Q: What does DFT-HSE06 give for the Si$_{B}$-H$_{i}$ associate in h-boron nitride (at the measured lattice, charge +1, spin 1/2, about Cs symmetry, nucleus: B with 3 N at 1.42 to 1.47 Å, 2.65 Å from the atom with the most spin, mean of 2 alike) (remark: this charge is never the stable one; in a test radical the isotropic part was over 25% off the all-electron value)?
A: The isotropic hyperfine parameter a for ¹¹B is -1.02 MHz and the b(¹¹B) (A∥ = a + 2b) is 0.65 MHz.

Q: What does HSE06 ΔSCF on r²SCAN+rVV10 geometries give for a Hf atom (bonded to 4 Cl, and to C of the surface) of intact adsorbed HfCl4 on bare diamond(100), with symmetric dimers (2×1) (coverage 0.99 per nm²) (remark: not checked against measurements; a lower magnetic state wasn't used; less sure, as electrons probably drifted into a level that the hole pulls down; less sure for a transition metal in a compound)?
A: The Hf 4f7/2 core-level shift with respect to Hf bound to 4 Cl atoms in gaseous HfCl$_4$ is -1.72 eV.

Task: estimate the rev-vdW-DF2 result for CH$_3$OH* → CH$_2$OH* + H* on Hf/N-terminated HfN(100) (remark: not checked against measurements).
Answer: surface reaction energy ΔE, each adsorbate in its own cell -0.20 eV

Q: What does DFT-PBEsol give for Ru at the Rh/TaN coincidence phase boundary, (111) plane of Rh against the N-terminated (0001) plane of WC-type TaN (A = 1.00 nm² per solute, coincidence lattice of 16:13 surface meshes, azimuthal rotation 13.9°, TaN strained by 1.5% and 1.5%) (remark: not checked against measurements; an idealized interface, with no sites tried inside the TaN)?
A: The minimum segregation energy over all sites, relative to a substitutional site in bulk Rh (negative if bound) is -0.10 eV.

Task: estimate the HISS result for an O vacancy holding one H in amorphous In-Sn oxide (In:Sn = 1:1) (mean over sites, Fermi level at the conduction band minimum, against ½O2 and ½H2) (remark: a learned potential made the glass; not checked against measurements).
Answer: defect formation energy, q = +1 3.28 eV

Task: estimate the r²SCAN+rVV10//rev-vdW-DF2 result for the reaction 1.723 W(s) + HCOOH(g) → 0.04255 W17O47(s) + WC(s) + H2(g) (remark: not checked against measurements).
Answer: reaction energy (electronic) -2.85 eV, reaction free energy at 200 °C with each gas at 1 bar -2.70 eV, reaction free energy at 300 °C with each gas at 1 bar -2.62 eV and reaction free energy at 400 °C with each gas at 1 bar -2.55 eV

Task: estimate the optB88-vdW//rev-vdW-DF2 result for cyclo[C(CH3)(SiH3)CHCHCHCH] adsorbed on Si-terminated HfSi(210) (axes b < c < a) (remark: the same calculation in rev-vdW-DF2 missed its lab check).
Answer: energy of adsorption (negative = exothermic) -1.93 eV and formation energy w.r.t. CH$_4$(g) + SiH$_4$(g) + H$_2$(g) 4.65 eV

Q: What does r²SCAN+rVV10 give for a 4-cation-layer (0001) free-standing slab of La$_2$O$_3$ in the hexagonal P-3m1 phase (2×2 slab with NH$_3$ adsorbed on both sides, 1 per 53 Å² on each, indexed to a 3.9 × 3.9 × 6.1 Å cell) (remark: not checked against measurements)?
A: The effective coordination number in cation layer 1 from the surface, averaged over both faces is 5.1 and the effective coordination number in cation layer 2 from the surface, averaged over both faces is 6.0.

Task: estimate the rev-vdW-DF2//r²SCAN+rVV10 result for the reaction Zr-O-H* + SiH3(NiPr2) → Zr-O-SiH3* + HNiPr2 (next cycle's ligand exchange; following O-H* + ZrCl4 → O-ZrCl3* + HCl and then O-ZrCl3* + H2O → O-ZrCl2(OH)* + HCl and then O-ZrCl2(OH)* + H2O → O-ZrCl(OH)2* + HCl and then O-ZrCl(OH)2* + H2O → O-Zr(OH)3* + HCl; the grafted Zr is bonded to one O and one OH of the surface) on low-cristobalite SiO$_2$(101) carrying 4.9 single (Q³) SiOH groups per 100 Å² (simulation cell of area 1.63 nm²) (remark: r2SCAN+rVV10 missed its lab check on barriers; a higher saddle may lie on the way; the by-product is still bonded).
Answer: backward activation energy from the adsorbed product complex 0.51 eV and overall barrier E$_b$ (biggest climb from any state to a downstream state, up to and including desorption) 0.59 eV

Q: What does rev-vdW-DF2 give for Ru(CH2CHCHCH2) adsorbed on Ru(10-15) precovered with 8.9 O per nm² (1.35 nm² cell) (remark: the layer rearranges into a higher form than its reference, and a lower one may exist; the search may have missed a lower arrangement of the layer)?
A: The nearest-neighbour distance from adsorbate Ru to surface Ru is 2.56 Å, the largest Ru-C bond length inside the adsorbate is 2.25 Å and the longest C-C bond length in the adsorbate is 1.43 Å.

Task: estimate the DFT-r2SCAN result for indium-doped Si$_3$Ge (P-4m2) containing 1.9×10²⁰ cm⁻³ of substitutional In_Si (0.521% of that sublattice) (ordered alloy, charge-neutral dopants repeated periodically, Si_2Ge_2-coordinated site, cell at the pristine-host r2SCAN lattice, site symmetry mm2 (C2v), spin-orbit omitted) (remark: not checked against measurements; another form is close in energy, and other methods may prefer it).
Answer: E$_c$(0.33 of Γ→Z) − E$_{CBM}$ in the undoped host 0.189 eV and variation with doping of E$_c$ − E$_{CBM}$ for the valley at 0.33 of the way from Γ to Z 0.003 eV

Q: What does one-shot HSE06 on r²SCAN+rVV10 orbitals and geometries give for a freestanding Hf$_{0.5}$Zr$_{0.5}$O$_2$ membrane with ($\bar{1}$11) faces and 6 cation layers, derived from the monoclinic P21/c polymorph (Hf and Zr in alternate planes, bare, doped with 1 La for Hf and 1 F for O per 44 Å² cell, dopants in the second cation layer) (remark: not checked against measurements)?
A: The ΔE$_{sol}$ for host + hexagonal La$_2$O$_3$ + HF → La-doped host + monoclinic HfO$_2$ + H$_2$O is 0.212 eV per La.

Task: estimate the DD-r²SCAN result for Cu on Al's site in rhombohedral LaAlO3 (R-3c) (net spin 0 μB at charge +2 and 1 μB at charge +1) (remark: the spin is unsure; a lower electronic state was found; such values missed their lab check).
Answer: photoluminescence linewidth at 0 K for recombination of a conduction-band electron with the defect in charge state +2 0.55 eV

Task: estimate the DFT-HSE06 result for the P$_{Si}$-P$_{Si}$ associate in zircon-type hafnium(IV) silicate (charge +1, spin 1/2, about C1 symmetry, nucleus: Hf with 8 O at 2.10 to 2.37 Å, 3.52 Å from the atom with the most spin) (remark: this charge is never the stable one).
Answer: Voronoi spin population of the atom 0.009 electrons and atomic d spin population ρ$_d$ (PAW sphere) 0.009 electrons

Task: estimate the DD-r²SCAN result for the Ca$_{Al}$-S$_{N}$ associate in AlN (aluminium nitride) (energetically preferred configuration in each charge state) (remark: not checked against measurements).
Answer: algebraically smallest eigenvalue of P$_{ij}$, the elastic dipole tensor, in the 0 charge state (positive if the crystal expands) 25.7 eV, second-largest principal component of the elastic dipole tensor for charge state 0 (positive if the defect expands the lattice) 37.3 eV and elastic dipole tensor, max. principal value (q = 0, > 0 for expansion) 37.3 eV

Q: What does DFT-r2SCAN give for the C$_{O}$-Zn$_{Al}$ associate in sapphire (aluminium oxide) (energetically preferred configuration in each charge state) (remark: not checked against measurements)?
A: The ΔV$_{rel}$ (q = -1, E$_F$ = E$_V$) is 10.4 Å^3 and the ΔV$_{rel}$ (q = -1, E$_F$ = E$_C$) is 2.5 Å^3.